Computed values

gaseous RuMeF⁻, quartet, anion of: fluoro(methyl)ruthenium; ωB97X-D3(BJ) (remark: a structure keeps a stray imaginary mode); Ru-C distance 2.121 Å; Ru-F distance 1.995 Å; C-Ru-F angle 178 degrees
gas-phase protolysis Ru(EtCp)(dmpd) + CH3OH → Ru(CH3O)(EtCp) + Hdmpd, Hdmpd: 2,4-dimethyl-1,3-pentadiene, dmpd: 2,4-dimethylpentadienyl; ωB97X-D3(BJ); Ru-C distance (reacting bond in the first reactant) 2.13 Å; Ru-C Mayer bond order (reacting bond in the first reactant) 2.96; Hirshfeld charge on the Ru in the first reactant 0.34 e; H-O distance (reacting bond in the second reactant) 0.96 Å; H-O Mayer bond order (reacting bond in the second reactant) 0.98
the gas-phase ligand exchange RuF5 + Zn(C2H5)2 → Ru(C2H5)F4 + Zn(C2H5)F; ωB97X-D3(BJ); Ru-C distance (new bond in the first product) 2.05 Å; Ru-C Mayer bond order (new bond in the first product) 0.97; Hirshfeld charge on the Ru in the first product 0.87 e; Zn-F distance (new bond in the second product) 1.76 Å; Zn-F Mayer bond order (new bond in the second product) 0.79; Hirshfeld charge on the Zn in the second product 0.56 e
transition state of the gas-phase silylation Ru(C2H5)Cp(CO)2 + SiH4 → Ru(C2H5)(SiH3)(CO)2 + CpH, singlet path; ωB97X-D3(BJ); Ru-C distance (breaking bond) 2.19 Å; Ru-C Mayer bond order (breaking bond) 1.17; H-Si distance (breaking bond) 2.08 Å; H-Si Mayer bond order (breaking bond) 0.18; Ru-Si distance (forming bond) 2.43 Å; Ru-Si Mayer bond order (forming bond) 0.72
the transition state of the gas-phase reaction RuCp2 + SiH(OSiH3)3 → RuHCp + Si(OSiH3)3(cyclo[CHCHCHCHCH]), singlet path, step 2 of 2; second reactant: a molecular model of a hydride; surface modeled: silica; ωB97X-D3(BJ); Ru-C distance (bond that the reaction breaks) 2.14 Å; Ru-C Mayer bond order (bond that the reaction breaks) 1.63; Si-H distance (bond that the reaction breaks) 1.71 Å; Si-H Mayer bond order (bond that the reaction breaks) 0.41; Ru-H distance (bond that the reaction forms) 1.66 Å; Ru-H Mayer bond order (bond that the reaction forms) 0.51
the transition state of the gas-phase reaction RuCp2 + SiF(OSiH3)3 → RuCpF + Si(OSiH3)3(cyclo[CHCHCHCHCH]), singlet path, step 2 of 2; second reactant: a molecular model of a fluoride; surface modeled: silica; ωB97X-D3(BJ); Ru-C distance (bond that the reaction breaks) 2.18 Å; Ru-C Mayer bond order (bond that the reaction breaks) 2.03; Si-F distance (bond that the reaction breaks) 1.83 Å; Si-F Mayer bond order (bond that the reaction breaks) 0.54; Ru-F distance (bond that the reaction forms) 2.13 Å; Ru-F Mayer bond order (bond that the reaction forms) 0.24
gaseous RuMe3, name: trimethylruthenium; ωB97X-D3(BJ); Ru-C distance (center to ligand) 1.993 Å; C-Ru-C angle 108 degrees
gaseous RuMe3⁻, singlet, anion of: trimethylruthenium; ωB97X-D3(BJ); Ru-C distance (center to ligand) 2.017 Å; C-Ru-C angle 107 degrees
reactant complex of the gas-phase reaction RuCp2 + Si(OH)3(Si(OH)3) → Ru(Si(OH)3)Cp + Si(OH)3(cyclo[CHCHCHCHCH]), singlet; second reactant: a molecular model of an oxygen vacancy, which is an Si-Si bond; surface modeled: silica; ωB97X-D3(BJ); Ru-C distance (bond that the reaction breaks) 2.16 Å; Ru-C Mayer bond order (bond that the reaction breaks) 2.48; Si-Si distance (bond that the reaction breaks) 2.33 Å; Si-Si Mayer bond order (bond that the reaction breaks) 0.89; Ru-Si distance (bond that the reaction forms) 4.40 Å; Ru-Si Mayer bond order (bond that the reaction forms) 0.00
gas-phase protolysis RuCp2 + CH3OH → Ru(CH3O)Cp + CpH; ωB97X-D3(BJ); Ru-C distance (reacting bond in the first reactant) 2.17 Å; Ru-C Mayer bond order (reacting bond in the first reactant) 2.44; Hirshfeld charge on the Ru in the first reactant 0.30 e; H-O distance (reacting bond in the second reactant) 0.96 Å; H-O Mayer bond order (reacting bond in the second reactant) 0.98
gas-phase ligand exchange Ru(EtCp)(dmpd) + Al(CH3)3 → Ru(EtCp)(CH3) + Al(dmpd)(CH3)2, dmpd: 2,4-dimethylpentadienyl; ωB97X-D3(BJ); Ru-C distance (reacting bond in the first reactant) 2.13 Å; Ru-C Mayer bond order (reacting bond in the first reactant) 2.96; Hirshfeld charge on the Ru in the first reactant 0.34 e; Al-C distance (reacting bond in the second reactant) 1.96 Å; Al-C Mayer bond order (reacting bond in the second reactant) 1.05; Hirshfeld charge on the Al in the second reactant 0.59 e
gas-phase protolysis Ru(CH3)Cp(CO)2 + CH3OH → Ru(CH3O)Cp(CO)2 + CH4; ωB97X-D3(BJ); Ru-C distance (reacting bond in the first reactant) 2.12 Å; Ru-C Mayer bond order (reacting bond in the first reactant) 0.94; Hirshfeld charge on the Ru in the first reactant 0.33 e; H-O distance (reacting bond in the second reactant) 0.96 Å; H-O Mayer bond order (reacting bond in the second reactant) 0.98
the reactant complex of the gas-phase ligand exchange Ru(C2H5)Cp(CO)2 + AlI3 → RuCpI(CO)2 + Al(C2H5)I2, singlet; ωB97X-D3(BJ); Ru-C distance (bond that the reaction breaks) 2.13 Å; Ru-C Mayer bond order (bond that the reaction breaks) 0.92; Al-I distance (bond that the reaction breaks) 2.47 Å; Al-I Mayer bond order (bond that the reaction breaks) 1.15; Ru-I distance (bond that the reaction forms) 4.59 Å; Ru-I Mayer bond order (bond that the reaction forms) 0.00
gaseous Ru(CO)(PF3)⁺, doublet, cation of: carbonyl(trifluorophosphine)ruthenium; ωB97X-D3(BJ); Ru-C distance 1.856 Å; Ru-P distance 2.160 Å; C-Ru-P angle 87 degrees
transition state of the gas-phase silylation Ru(EtCp)(dmpd) + SiH4 → Ru(EtCp)(SiH3) + Hdmpd, singlet path; Hdmpd: 2,4-dimethyl-1,3-pentadiene, dmpd: 2,4-dimethylpentadienyl; ωB97X-D3(BJ); Ru-C distance (breaking bond) 2.07 Å; Ru-C Mayer bond order (breaking bond) 1.82; H-Si distance (breaking bond) 2.29 Å; H-Si Mayer bond order (breaking bond) 0.10; Ru-Si distance (forming bond) 2.35 Å; Ru-Si Mayer bond order (forming bond) 0.90
gas-phase ligand exchange Ru(EtCp)(dmpd) + AlH3 → RuH(dmpd) + AlH2(EtCp), dmpd: 2,4-dimethylpentadienyl; ωB97X-D3(BJ); Ru-C distance (reacting bond in the first reactant) 2.18 Å; Ru-C Mayer bond order (reacting bond in the first reactant) 2.23; Hirshfeld charge on the Ru in the first reactant 0.34 e; Al-H distance (reacting bond in the second reactant) 1.59 Å; Al-H Mayer bond order (reacting bond in the second reactant) 0.95; Hirshfeld charge on the Al in the second reactant 0.49 e